{"formula": "orthorhombic Nb2Tl5S4Cl9", "sg": "Immm", "xc": "HSE06", "calculated largest Eg near the Fermi energy [eV]": 2.540, "calculated energy gap between occupied and unoccupied states [eV]": 2.540}
{"formula": "trigonal Sr3Fe2GaO9", "sg": "P-3m1", "case": "neutral O vacancy defect (VO) (next to 2 Fe), 45 atoms per supercell", "xc": "PBEsol", "near-Fermi-level density of states (DOS, window half-width ≈ 0.4 eV) [states/eV per atom]": 0.270, "spin polarization near the Fermi level [%]": -23.69, "total magnetization of the cell [μ_B]": 19.94, "largest single-site spin moment (m_max) [μ_B]": 2.827}
{"formula": "triclinic Pt5S4Se3Te3", "sg": "P1", "case": "neutral Se vacancy defect (VSe) (site 1 of 3), 30 atoms per supercell", "xc": "r2SCAN+D3(BJ)", "mean outward relaxation of the nearest neighbours around the defect [Å]": 0.022, "largest atomic shift in the host crystal [Å]": 0.118}
{"formula": "orthorhombic Sr3Al2Ge2", "sg": "Immm", "case": "(010)-oriented surface, 4.8 Å thick layer", "xc": "r2SCAN", "avg. NN distance rNN [Å]": 2.772, "separation of the film's two opposite outermost atomic planes [Å]": 4.248, "minimum nearest-neighbour distance [Å]": 2.517}
{"formula": "trigonal K2MgCoH6", "sg": "P-3m1", "xc": "PET-OMat-S (machine-learned potential)", "cell volume per atom [Å^3/atom]": 14.4}
{"formula": "HfRhP", "sg": "P31m", "case": "neutral Hf-on-Rh antisite, 27-atom cell, from the pure elements", "xc": "LDA", "remark": "doubtful: it includes the strain energy of another functional's geometry", "E_f [eV]": 0.89}
{"formula": "monoclinic LaBS3", "sg": "P21/m", "case": "(100)-oriented surface, 5.0 Å thick layer", "xc": "LDA", "ionization potential (IP) [eV]": 5.87}
{"formula": "tetragonal SrAu2Zn2", "sg": "P4/nmm", "case": "(100)-oriented surface, 6.8 Å thick layer", "xc": "GAM", "calculated band gap Eg [eV]": 0.00}
{"formula": "rhombohedral CaMo6S8", "sg": "R-3", "case": "Se substituting for S (SeS) (next to 1 Ca and 3 Mo), sublattice concentration 1/16", "xc": "LDA", "remark": "doubtful: it includes the strain energy of another functional's geometry", "energy of substitution [eV]": 0.91}
{"formula": "Li9SbAs2", "sg": "Immm", "xc": "r2SCAN", "average nearest-neighbor distance around As (CN = 8) [Å]": 2.668}
{"formula": "monoclinic Ga2PSb", "sg": "Cm", "case": "(010)-oriented surface, 4.1 Å thick layer", "xc": "PBEsol+D3(BJ)", "conduction band minimum below the vacuum level [eV]": 3.58}
{"formula": "orthorhombic Ta11Ru", "sg": "Immm", "case": "(001)-oriented surface, 6.9 Å thick layer", "xc": "HSE06", "calculated band gap Eg [eV]": 0.00}
{"formula": "LiTiSi2O6 pyroxene", "xc": "OFR2", "largest single-site spin moment (m_max) [μ_B]": 0.845}
{"formula": "tetragonal Cs2HfBrCl4I", "sg": "I4mm", "xc": "PET-OMat-S+D3(BJ) (machine-learned potential)", "ΔHf [eV per atom]": -2.15}
{"formula": "tetragonal Ni6SnTe2", "sg": "I4mm", "case": "(100)-oriented surface, 7.5 Å thick layer", "xc": "HSE12s", "near-Fermi-level density of states (DOS, window half-width ≈ 0.2 eV) [states/eV per atom]": 0.442}
{"formula": "K2ZrTaO6", "sg": "Fm-3m", "xc": "HSE06", "near-Fermi-level density of states (DOS, window half-width ≈ 0.4 eV) [states/eV per atom]": 0.392}
{"formula": "Cu6Zn6In", "sg": "C2/m", "case": "neutral In-on-Cu antisite (site 2 of 2), 26-atom cell, from the pure elements", "xc": "PBEsol", "remark": "doubtful", "E_f [eV]": 1.32}
{"formula": "rhombohedral Ti3CoS6", "sg": "R-3", "case": "(11-20)-oriented surface, 11.5 Å thick layer", "xc": "LDA", "WF [eV]": 5.46}
{"formula": "tetragonal VTe4", "sg": "P4/nbm", "case": "two-dimensional crystal, 2-layer-thick film", "xc": "rVV10", "near-Fermi-level density of states (DOS, window half-width ≈ 0.2 eV) [states/eV per atom]": 0.212, "spin polarization near the Fermi level [%]": 8.53, "largest single-site spin moment (m_max) [μ_B]": 1.419}
{"formula": "orthorhombic YCuS2", "sg": "P212121", "case": "(001)-oriented surface, 18.5 Å thick layer", "xc": "PBEsol", "specific surface energy [J m-2]": 0.63}
{"formula": "orthorhombic AgCd2GaS4", "sg": "Pmn21", "case": "Ge substituting for S (GeS) (site 1 of 3), sublattice concentration 1/16", "xc": "HSE06", "calculated energy gap between occupied and unoccupied states [eV]": 1.183}
{"formula": "ZrS2I2", "sg": "P-1", "case": "sheet, 3 layers", "xc": "r2SCAN+D3(BJ)", "energy of cleavage [J m-2]": 0.22}
{"formula": "monoclinic Pb2HgO2Cl2", "sg": "C2/m", "case": "(110)-oriented surface, 3.7 Å thick layer", "xc": "LDA", "remark": "doubtful: it includes the strain energy of another functional's geometry", "specific surface energy [J m-2]": 0.50}
{"formula": "orthorhombic Ca3MnN4", "sg": "Pmn21", "xc": "HSE06", "near-Fermi-level density of states (DOS, window half-width ≈ 0.4 eV) [states/eV per atom]": 0.004, "largest single-site spin moment (m_max) [μ_B]": 0.983}